Simulation summary

[r2SCAN on HSE06 geometries] wurtzite AlN (P63mc), Si on Al's site next to Y on Al's site, charge 0, spin 1/2, about C1 symmetry, nucleus: Si with 4 N at 1.76 to 1.87 Å, part of the defect and with the most spin: net spin on the atom (in its Voronoi cell) = 0.237 electrons
[ωB97M-V/SMD//B3LYP-D4] Si-O bond scission of the OSG cluster model Si(CH3)2(OH)-OSiH3 by aqueous HO2⁻ (the HO2⁻ O-O bond preserved), associative pathway, 3 additional explicit waters, etchant concentration 1 mol/L (remark: this method missed its lab check; the change with temperature is unreliable): Gibbs energy barrier at 80 °C (largest rise from the reactants or any minimum reached first) = 63.9 kJ/mol, log10 of the Eyring rate per bond in s⁻¹ (80 °C, 1 mol/L of etchant) = 3.4
[HSE06-D3(BJ)//r2SCAN+rVV10 with a ωB97M-V cluster correction] α-cristobalite SiO2(101) with a surface Si-H density of 4.9 nm⁻², etch step (*O)3SiH + H2O(g) → (*O)2SiH(OH) + *OH (H2O breaking the Si-O back bond), 1.63 nm² surface cell (remark: r2SCAN+rVV10 missed its lab check on barriers): activation barrier (from the adsorbed state) = 1.55 eV, transition-state energy (relative to the separated reactants) = 1.33 eV, reverse barrier = 0.82 eV, overall barrier (largest rise from any state to a later one) = 1.55 eV
[r2SCAN+rVV10] otherwise clean Si0.75Ge0.25(001)-2×1, band of the bend of SiH bonded to three Si (mixed with the bend of SiH bonded to Ge and two Si; 2 modes per cell) at the reacting site before the step H* + H* → H2(g) (at the two atoms of one dimer (Si-H and Si-H)), 2.4 nm² cell: harmonic wavenumber of the band's lowest mode = 624 cm-1, harmonic wavenumber of the band's highest mode = 629 cm-1
[rev-vdW-DF2] the reaction SiH4* → SiH3* + H* on Ni/Si-terminated NiSi(111) precovered with 8.6 CO per nm², 1.16 nm² cell (remark: this method missed its lab check on clean surfaces' barriers; the surface itself rearranges; the layer rearranges into a higher form than its reference, and a lower one may exist; the barrier may be too low, as DFT didn't follow the whole path): activation barrier from the adsorbed reactant = 1.16 eV, reverse activation barrier from the separately adsorbed products = 1.68 eV, energy of the transition state relative to the gas-phase reactant = 0.89 eV
[harmonic transition-state theory on r2SCAN+rVV10//rev-vdW-DF2] elementary step RhCl(PF3)2* → Rh(PF3)2* + Cl* on CH3-covered Rh(211) with 7.9 preadsorbed CH3 per nm², surface cell area 1.78 nm² (remark: the same calculation in rev-vdW-DF2 missed its lab check on clean surfaces' barriers; the barrier may be too high, as the path starts above the reactants' lowest state; the saddle has no imaginary mode on a rigid slab; the layer rearranges into a higher form than its reference, and a lower one may exist; the search may have missed a lower arrangement of the layer; the slab's lower magnetic state isn't used; may be too fast, as any rise to the separated fragments isn't counted): log10 of the reaction probability per collision from the gas (300 °C, if the layer doesn't block it) = -0.1
[rev-vdW-DF2] Ge at the coincidence interface between Cu(111) and bilayer graphene, one solute per 0.66 nm² of interface, 12:13 surface-cell match, rotation angle 16.1°, graphene under -1.5% and -1.5% in-plane strain (remark: the same calculation in r2SCAN missed its lab check; an idealized interface, with no sites tried inside the graphene): Rice-Wang change in the work of separation per solute atom (negative if embrittling) (solute on the graphene fracture surface) = 3.89 eV
[HSE06] an As vacancy near the interface of pseudomorphic Al0.25Ga0.75As on GaAs(001), 6.4 Å into the GaAs from interface 1, at a site bonded to 4 Ga (remark: one site in one model; a metastable level; this method missed its lab check): transition level above valence band of GaAs (+3/+2) = 0.09 eV, transition level below conduction band of GaAs (+3/+2) = 1.16 eV, transition level above valence band of Al0.25Ga0.75As (+3/+2) = 0.23 eV, transition level below conduction band of Al0.25Ga0.75As (+3/+2) = 1.34 eV, transition level above valence band of GaAs (+1/0) = 0.75 eV, transition level below conduction band of GaAs (+1/0) = 0.50 eV
[r2SCAN ΔSCF on r2SCAN+rVV10 geometries] bare Ir(111), F atom (in F5W; bonded to W; F-W 1.89 Å) of the adsorbed product of the step WF6 → WF5* + F*, coverage 0.98 per nm² (remark: not checked against measurements; the product may have lower forms): initial-state part of the F 1s shift (relative to F bonded to W in gaseous WF6, after adding the adsorbate-free surface's work function) = -1.99 eV
[ωB97M-V//ωB97X-D3(BJ)] gas-phase dissociation Ni(CO)3(NCMe)⁺ → Ni(CO)2(NCMe)⁺ (rearranged) + CO, NCMe: acetonitrile (remark: not checked against measurements; far from the other functionals; the double hybrid and the other functionals disagree): dissociation energy at 0 K = 0.60 eV
[rev-vdW-DF2] the reaction CH3CH(CH3)CH3* → CH3C(CH3)CH3* + H* on Al-terminated NiAl(100) (remark: this method missed its lab check): activation barrier from the adsorbed reactant = 1.21 eV, energy of the transition state relative to the gas-phase reactant = 0.84 eV
[PBE0-D3(BJ)//ωB97X-D3(BJ)] gas-phase protolysis Pt(CH3)(NH2)2Cp + NH3 → Pt(NH2)3Cp + CH4 (remark: the same calculation in ωB97M-V missed its lab check on transition metals' reaction enthalpies; a ground state's spin is unsure): reaction enthalpy at 298 K = 32.3 kJ/mol